- GaAlO<sub>3</sub> (#148), Al<sub>Ga</sub>[0] center, 40-atom supercell, referenced to the pure elements: GGA-PBE (remark: doubtful: it includes the strain energy of another functional's geometry) defect formation enthalpy ΔH<sub>f</sub> -2.99 eV
- ThRhSi<sub>3</sub> (#107), Th<sub>i</sub>[0] center, 25-atom supercell, referenced to the pure elements: r²SCAN+SOC (remark: doubtful: it includes the strain energy of another functional's geometry) defect formation enthalpy ΔH<sub>f</sub> 7.15 eV
- HfSnSe4 (P-3m1), neutral Hf vacancy, 24-atom cell, from the pure elements: GGA-PBE (remark: doubtful: it includes the strain energy of another functional's geometry) defect formation enthalpy ΔH<sub>f</sub> 6.70 eV
- Cd<sub>3</sub>Ga<sub>2</sub>O<sub>6</sub> (#8), Cu<sub>i</sub>[0] center, 33-atom supercell, referenced to the pure elements: DFT-LDA defect formation enthalpy ΔH<sub>f</sub> 0.51 eV
- ScInO3 (R32), neutral In vacancy, 40-atom cell, from the pure elements: GGA-PBE defect formation enthalpy ΔH<sub>f</sub> 7.78 eV
- Ga<sub>4</sub>Se<sub>3</sub>S (#156), V<sub>S</sub>[0] center, 32-atom supercell, referenced to the pure elements: DFT-LDA (remark: doubtful: it includes the strain energy of another functional's geometry) defect formation enthalpy ΔH<sub>f</sub> 3.43 eV
- chalcopyrite ZnSiAs<sub>2</sub>, V<sub>As</sub>[0] center, 32-atom supercell, referenced to the pure elements: GGA-PBEsol defect formation enthalpy ΔH<sub>f</sub> 2.78 eV
- B20 AlPt, Al<sub>Pt</sub>[0] center, Pt-rich case, periodic cell with 32 atoms: GGA-PBEsol defect formation enthalpy ΔH<sub>f</sub> 4.10 eV
- wurtzite BeO (P63mc), neutral O interstitial, under +2.4% of biaxial strain in the (0001) plane, 36-atom cell, Be-rich: PW91 (remark: doubtful: it includes the strain energy of another functional's geometry) defect formation enthalpy ΔH<sub>f</sub> 8.86 eV
- NbMo (#35), V<sub>Nb</sub>[0] center (site 1 of 3), Nb-rich case, periodic cell with 24 atoms: GGA-PBEsol defect formation enthalpy ΔH<sub>f</sub> 3.47 eV
- C49 TiSi2 (Cmcm), neutral Si vacancy (8-fold site), 30-atom cell, Si-rich: r2SCAN meta-GGA defect formation enthalpy ΔH<sub>f</sub> 1.27 eV
- TiSiC<sub>2</sub> (#156), Ti<sub>Si</sub>[0] center (site 4 of 4), 48-atom supercell, referenced to the pure elements: MACE-MPA-0 (machine-learned potential) defect formation enthalpy ΔH<sub>f</sub> 0.31 eV
- HfZr<sub>2</sub>CN<sub>2</sub> (#164), N<sub>C</sub>[0] center, 24-atom supercell, referenced to the pure elements: PET-OMat-S (machine-learned potential) defect formation enthalpy ΔH<sub>f</sub> -1.63 eV
- ZnInAlO4 (R3m), neutral Al vacancy, 49-atom cell, from the pure elements: GGA-PBE defect formation enthalpy ΔH<sub>f</sub> 10.49 eV
- Sr<sub>2</sub>BN<sub>2</sub>Br (#166), V<sub>Sr</sub>[0] center, 24-atom supercell, referenced to the pure elements: GGA-PBE (remark: doubtful: it includes the strain energy of another functional's geometry) defect formation enthalpy ΔH<sub>f</sub> 6.27 eV
- Ga3AlAs4 (P3m1), neutral Al-on-Ga antisite (site 2 of 3), 32-atom cell, from the pure elements: GGA-PBE defect formation enthalpy ΔH<sub>f</sub> -0.28 eV
- MoSeTe (P-6m2), neutral Mo interstitial, 24-atom cell, from the pure elements: PET-OMat-S (machine-learned potential) (remark: doubtful: it includes the strain energy of another functional's geometry) defect formation enthalpy ΔH<sub>f</sub> 2.82 eV
- Ga5AlP6 (Pm), neutral Ga vacancy (site 4 of 5), 24-atom cell, from the pure elements: GGA-PBEsol defect formation enthalpy ΔH<sub>f</sub> 4.17 eV
- TaWSe4 (P-6m2), neutral Se vacancy (next to 3 Ta), 24-atom cell, from the pure elements: PBE+D3(BJ) defect formation enthalpy ΔH<sub>f</sub> 2.93 eV
- MgCd4STe4 (Cm), neutral Cd vacancy (site 4 of 4), 30-atom cell, from the pure elements: GGA-PBE defect formation enthalpy ΔH<sub>f</sub> 2.73 eV
- Zr<sub>4</sub>Al<sub>3</sub> (#65), Zr<sub>Al</sub>[0] center, Al-rich case, periodic cell with 28 atoms: PET-OMAD-S (machine-learned potential) defect formation enthalpy ΔH<sub>f</sub> 2.60 eV
- RhAl<sub>2</sub> (#123), V<sub>Al</sub>[0] center, Al-rich case, periodic cell with 24 atoms: r2SCAN meta-GGA defect formation enthalpy ΔH<sub>f</sub> 1.72 eV
- chalcopyrite MgSiN2 (I-42d), neutral Si vacancy, 32-atom cell, from the pure elements: MS2 (remark: doubtful: it includes the strain energy of another functional's geometry) defect formation enthalpy ΔH<sub>f</sub> 10.20 eV
- ZrCl<sub>3</sub> (#193), V<sub>Cl</sub>[0] center, Cl-rich case, periodic cell with 24 atoms: r²SCAN+D3(BJ) defect formation enthalpy ΔH<sub>f</sub> 4.58 eV